Calculated properties

amorphous gallium zinc oxide with an atomic Ga:Zn ratio of 5:1, O atom (neighbours Ga at 1.80 Å (which has 3 O), Ga at 1.90 Å (4 O), Ga at 1.92 Å (5 O); 2.82 Å from the defect) at an O vacancy holding one H (charge +1; as H on metal; the missing O was bonded to 3 Ga; nearest metals Ga at 1.7 Å, Ga at 1.8 Å, Ga at 2.6 Å, Ga at 3.3 Å and Ga at 3.4 Å) | r2SCAN (remark: such values missed their lab check; a learned potential made the glass; includes a lasting rearrangement of the glass) | C_Q (e²qQ/h) of ¹⁷O: 4.25 MHz | quadrupolar asymmetry parameter η_Q: 0.41
bulk solid CuCl2 (C2/m), etch reaction CuCl2(s) + Hdmae(g) → CuCl(dmae)(g) + HCl(g) (dmae = 2-dimethylaminoethoxide) | RPBE//r2SCAN+rVV10 (remark: only r2SCAN+rVV10 has a lab check's verdict) | overall reaction energy, normalised to the number of atoms removed: 0.67 eV
alpha-quartz silicon dioxide (#154), complex of a potassium interstitial and a carbon atom occupying an oxygen lattice site, charge 0, spin 1/2, about C1 symmetry, nucleus: Si with 3 O at 1.61 to 1.65 Å and 1 C at 1.84 Å, part of the defect, 1.84 Å from the atom with the most spin | r2SCAN on HSE06 geometries | ∫(ρ↑ − ρ↓) dV over the atom's Voronoi cell: 0.018 electrons
gaseous NiF2, name: nickel difluoride | binary-encounter-Bethe (BEB) theory on G0W0 levels//ωB97X-D3(BJ) (remark: not checked against measurements) | total electron-impact ionization cross section at 15 eV: 0.110 Å² | total electron-impact ionization cross section at 20 eV: 1.04 Å² | total electron-impact ionization cross section at 30 eV: 2.63 Å² | total electron-impact ionization cross section at 50 eV: 4.36 Å² | total electron-impact ionization cross section at 70 eV: 5.14 Å² | total electron-impact ionization cross section at 100 eV: 5.59 Å²
aqueous conversion of [Cu(C4H4O4)(H2O)]⁻ (distorted T-shaped, singlet, ligand bound by 2 carboxyl O) to [Cu(C4H4O4)(H2O)2]⁻ (T-shaped, singlet, ligand bound by 1 carboxyl O), balanced by liquid water; ligand, in any protonation state: succinate | r2SCAN-D4/SMD//B3LYP-D4 with no outer waters (remark: not checked against measurements) | ΔG° at 25 °C: 10.6 kJ mol⁻¹
diamond cubic elemental silicon (#227), gallium–vacancy pair, ground-state configuration in each charge state | HSE06 (remark: the spin is unsure) | charge-state -1 relaxation volume, Fermi level pinned to the valence band edge: -8.2 Å3 | relaxation volume ΔV_rel of the -1 charge state, Fermi energy at the conduction band edge: -5.4 Å3 | biaxial strain coefficient of the formation energy ((001) plane, tensile strain positive) in charge state -1, Fermi energy at the valence-band maximum: 63 meV/% | strain derivative of the defect formation energy for uniaxial stress along [110] (tensile strain positive), charge state -1, E_F at the VBM, minimum over defect orientations: 5 meV/% | formation energy change per unit tensile strain under [110] uniaxial stress, highest value over orientations, q = -1, E_F at the valence band maximum: 55 meV/%
amorphous gallium zinc oxide with an atomic Ga:Zn ratio of 1:1, O atom (bonded to 2 Ga and 1 Zn; 3.66 Å from the defect) at interstitial H (charge +1; as a hydroxyl; nearest metals Ga at 2.4 Å, Ga at 2.5 Å, Zn at 2.8 Å, Zn at 2.8 Å and Ga at 3.0 Å) | HSE06 on r2SCAN geometries (remark: such values missed their lab check; a learned potential made the glass) | C_Q (e²qQ/h) of ¹⁷O: 5.78 MHz
beta-gallia, complex of a gallium-site vacancy and a sulfur atom occupying an oxygen lattice site, mean bond lengths 1.84 Å to the 4 O neighbours of the Ga site and 1.87 Å to the 3 Ga neighbours of the O site, net magnetization 1 μB at charge 0 and 0 μB at charge -1 | DD-r2SCAN (remark: the same atoms are lower as another defect; such values missed their lab check) | E(q = 0, R_eq of q = -1) − E(q = 0, R_eq of q = 0): 1.28 eV | Huang–Rhys factor S for relaxation in charge state 0 from the geometry of charge state -1: 41 | effective harmonic phonon energy of the q = 0 potential energy curve in the 0/-1 configuration coordinate diagram: 26 meV | E(q = -1, R_eq of q = 0) − E(q = -1, R_eq of q = -1): 1.40 eV | Huang–Rhys factor S for relaxation in charge state -1 from the geometry of charge state 0: 42 | effective harmonic phonon energy of the q = -1 potential energy curve in the 0/-1 configuration coordinate diagram: 29 meV
rutile stannic oxide, sulfur atom occupying an oxygen lattice site, total spin moment of 0 μB in the +2 charge state and 1 μB in the +1 charge state, with a metastable structure in the +2 charge state | HSE06 (remark: one charge is never the lowest (negative U); a lower electronic state was found; one vibration describes it poorly; such barriers missed their lab check, and real ones can be far lower) | electron capture barrier E_b (classical, CCD, initial charge state q = +2): 0.26 eV | classical hole trapping barrier from configuration-coordinate potential energy curves, defect charge +1 before capture: 0.56 eV
Zr on one top-plane N site of the N-terminated ε-TaN(10-11) surface, Zr displaced from the lattice site after relaxation | RPBE on rescaled rev-vdW-DF2 geometries (remark: the same calculation in rev-vdW-DF2 missed its lab check on pure metals) | Zr-for-N substitution energy vs. solid Zr (Zr source) and NH3(g) less 3/2 H2 (N sink): 2.25 eV
gaseous InMe(NHtBu), name: (tert-butylamido)(methyl)indium | CCSD(T)//ωB97X-D3(BJ) (remark: not checked against measurements) | IP_vert: 6.95 eV | adiabatic ionisation energy: 5.89 eV | EA (vertical): 1.06 eV | EA_adiab: 1.65 eV | negative-ion vertical detachment energy: 1.89 eV
TiN(100) (clean surface), surface Ti atom (bonded to 5 N, and to O of the adsorbate; 0.1 Å above the adsorbate-free surface's top heavy atom) beside reacted SOCl2 (split into OS (on Ti) and 2 × Cl (on Ti)), adsorbate coverage of 0.86 per nm² | r2SCAN ΔSCF on r2SCAN+rVV10 geometries (remark: its lab check passed, but had no case like this; its calibration, in a metal, may not carry over; other products may be lower) | Ti 2p3/2 core-level binding energy relative to E_F (calibrated against one experimental peak): 455.38 eV
Si0.5Ge0.5(100)-2×1 with 1 ML of Cl (one on every dimer atom), surface Ge atom (bonded to 3 Ge, and to O of the adsorbate; 3.3 Å below the adsorbate-free surface's top heavy atom) beside reacted O3 (split into 2 × O (on Si) and O (on Ge and Si)), adsorbate coverage of 0.82 per nm² | r2SCAN ΔSCF on r2SCAN+rVV10 geometries (remark: one random arrangement of the alloy; a 3p hole stands in for the 3d one; other products may be lower) | E_B(Ge 3d5/2) (adsorbate-free surface E_vac = 0, calibrated to one experimental line): 35.50 eV | binding energy offset of the germanium 3d5/2 photoemission peak from the substrate's own peak: 0.52 eV | Ge 3d5/2 core-level shift excluding final-state screening, relative to the same line of the substrate: 0.30 eV | final-state term of ΔE_B(Ge 3d5/2) relative to the substrate peak: 0.22 eV
V_Si near the Al2O3/Si(001) interface, 4.6 Å into the Si from interface 2, the lower (001) face of Si against Al2O3, at a site bonded to 4 Si, Fermi level at the VBM of Si, against Si | HISS (remark: one site in one model; not converged with the cell's size; not checked against measurements) | E^f (q = -3): 8.27 eV
aluminium nitride(11-22) surface (#186), wurtzite structure, 18.4 Å slab, relaxed in the 1×1 cell, a corrugated cut whose sides interlock by 0.31 Å, with Al outermost on one side and N on the other, on the side cut with Al outermost, for the Al atom 0.26 Å below the outermost atom | r2SCAN (remark: may depend on the slab's thickness) | z − z_bulk (z along the outward surface normal): -0.58 Å | lateral displacement relative to the bulk-terminated position: 0.84 Å | q_Bader: 2.29 e | shortest Al-N interatomic distance: 1.775 Å | site-resolved magnetic moment: 0.00 μ_B
diamond-cubic germanium, molybdenum on a lattice site, ground-state configuration in each charge state | DD-r2SCAN (remark: the spin is unsure) | charge-state -1 relaxation volume, Fermi level pinned to the valence band edge: 4.3 Å3 | relaxation volume ΔV_rel of the -1 charge state, Fermi energy at the conduction band edge: -3.5 Å3 | minimum dE_f/dε over defect orientations for biaxial tensile strain in the (001) plane, q = -1, E_F at the VBM: -35 meV/% | maximum dE_f/dε over defect orientations for biaxial tensile strain in the (001) plane, q = -1, E_F at the VBM: -7 meV/% | strain derivative of the defect formation energy for uniaxial stress along [110] (tensile strain positive), charge state -1, E_F at the VBM, minimum over defect orientations: -17 meV/% | formation energy change per unit tensile strain under [110] uniaxial stress, highest value over orientations, q = -1, E_F at the valence band maximum: -4 meV/%
MgZnO2 (Pmc21) with W on 12.5% of the Mg sites (2.6×10²¹ cm⁻³), ordered alloy, periodic array of neutral dopants, at the undoped r2SCAN lattice, no spin-orbit coupling | TASK on r2SCAN geometries (remark: not checked against measurements; the host is distorted throughout the cell) | VBM energy of the doped crystal relative to the pristine VBM, after alignment at the host cores: -0.060 eV | spectral weight retained by the valence band edge: 58 % | atom-projected weight of W at the valence band edge E_V: 0.2 % | difference in valence band edge energy between spin channels (minority minus majority): 0.018 eV
bixbyite indium sesquioxide (#206), complex of a zinc atom occupying an indium lattice site and a nitrogen atom occupying an oxygen lattice site, charge +4, C1 symmetry, local vibrational mode: the highest of 4 found about its light atoms | r2SCAN (remark: its lab check passed, but had no case like this; the defect has a further local mode, which wasn't calculated) | mode frequency (harmonic): 1339 cm-1 | ν̃_harm (¹⁴N → ¹⁵N at the defect's N): 1316 cm-1 | harmonic wavenumber after ¹⁶O → ¹⁸O isotopic substitution of one oxygen atom 1.25 Å from the defect's nitrogen: 1316 cm-1
ordered Hf0.5Zr0.5O2 (#7), complex of a lanthanum atom occupying a hafnium lattice site and a gallium atom occupying a hafnium lattice site, polar orthorhombic phase, Hf and Zr in alternate (001) planes, charge -1, spin 1/2, about C1 symmetry, nucleus: O with 1 O at 2.09 Å, 1 Hf at 2.13 Å and 2 Zr at 2.15 to 2.24 Å, with the most spin | r2SCAN on HSE06 geometries (remark: this charge is never the stable one) | ¹⁷O quadrupole coupling constant: -7.81 MHz | ∫(ρ↑ − ρ↓) dV over the atom's Voronoi cell: 0.492 electrons
near-interfacial V_O in an amorphous Al2O3/SiO2 bilayer, both layers amorphous, 0.9 Å into the amorphous SiO2 from interface 1, total charge 0, reaction: Si-Si + H2O → Si-OH + H-Si | HSE06 (remark: one path at one site in one model; an end point may not be fully relaxed; more than one step, with one saddle converged; not checked against measurements) | activation barrier in the forward direction: 2.00 eV
N2H4 on Ru(0001) with 2.9 TMM nm⁻² preadsorbed, 1.02 nm² cell, tmm: trimethylenemethane | r2SCAN+rVV10//rev-vdW-DF2 (remark: the same calculation in rev-vdW-DF2 missed its lab check on clean surfaces) | adsorption energy E_ads (negative = bound): -0.90 eV | shift in adsorption energy vs. the clean surface (positive if weaker): 1.01 eV
coherent, periodic (111) multilayer of perovskite-phase CaTiO3 and CaZrO3, 2 and 2 cation planes in turn, stress-free, space group Pc, pseudocubic axes a ≤ b ≤ c, single domain at 0 K and fixed strain | PBEsol (remark: the same calculation in r2SCAN+rVV10 missed its lab check; r2SCAN+rVV10 overestimates undoped CaTiO3's permittivity) | orientationally averaged static dielectric constant: 94.7 | out-of-plane static dielectric constant: 76.4 | zero-frequency relative permittivity along a: 106 | static dielectric tensor component ε_bb: 89.0 | static ε_r along c: 89.0
wurtzite Al0.67Sc0.33N (0001) film on a Mo(110) bottom contact and under an Al(111) top contact, electrodes shorted, 8 cation planes thick, ordered alloy with zigzag chains of the rarer cation, bcc Mo and fcc Al strained to fit the film, abrupt single-domain model, polarized away from the top interface | r2SCAN+rVV10 (remark: not checked against measurements; an electrode reconstructed) | normal component of the electric field within the film (negative if directed against the polarisation): 2.6 MV/cm
amorphous oxide with a metal composition of In:Ga:Zn = 4:1:1, O atom (bonded to 3 In; to 4 In without the defect; 3.21 Å from the defect) at interstitial H (charge -1; as a hydroxyl; nearest metals In at 2.6 Å, In at 2.7 Å, In at 2.7 Å, In at 2.7 Å and In at 2.7 Å) | LAK on r2SCAN geometries (remark: such values missed their lab check; a learned potential made the glass; the structure isn't a minimum in HSE06; it may ionize in a larger cell; metals trap two of the electrons, and in HSE06 such forms are almost never as stable as charge +1) | C_Q (e²qQ/h) of ¹⁷O: 4.43 MHz